Computed values

According to the study of doping limits (r²SCAN, against HSE06's band edges), tetragonal MgGa₂GeP₄ (I4̄) has an upper limit of the Fermi level under n-type doping, measured down from the CBM of 0.46 eV, a p-type pinning level E_pin − E_VBM of 1.00 eV and a doping limit (lesser of n-type and p-type) of 0.46 eV.

According to the study of doping limits (r²SCAN, against HSE06's band edges), rhombohedral Ca₃Ta₄O₁₂F₂ (R3̄m) has an upper limit of the Fermi level under n-type doping, measured down from the CBM of 0.60 eV and a p-type pinning level E_pin − E_VBM of 2.40 eV.

At the the study of doping limits (r²SCAN, against HSE06's band edges) level, tetragonal actinium titanium oxide (Ac₂Ti₃O₉) (I4/mcm) shows an upper limit of the Fermi level under n-type doping, measured down from the CBM of -0.37 eV.

At the the study of doping limits (r²SCAN, against HSE06's band edges) level, Mg6Se5S (C2/m) shows an upper limit of the Fermi level under n-type doping, measured down from the CBM of -0.21 eV and a p-type pinning level E_pin − E_VBM of -0.01 eV.

According to the study of doping limits (r²SCAN, against HSE06's band edges), orthorhombic Bi₂SeS₂ (Pnma) has an upper limit of the Fermi level under n-type doping, measured down from the CBM of 0.07 eV.

According to the study of doping limits (r²SCAN, against HSE06's band edges), trigonal InGeO₃ (P3̄1m) has an upper limit of the Fermi level under n-type doping, measured down from the CBM of -0.87 eV and a p-type pinning level E_pin − E_VBM of 1.48 eV.

At the the study of doping limits (r²SCAN, against HSE06's band edges) level, orthorhombic indium gallium nitride (In₃GaN₄) (Pmn2₁) shows an upper limit of the Fermi level under n-type doping, measured down from the CBM of -2.36 eV and a p-type pinning level E_pin − E_VBM of 0.13 eV.

At the the study of doping limits (r²SCAN+rVV10, against HSE06's band edges) level, monoclinic ZnIn₂(P₂S₆)₂ (P2) shows an upper limit of the Fermi level under n-type doping, measured down from the CBM of 1.07 eV.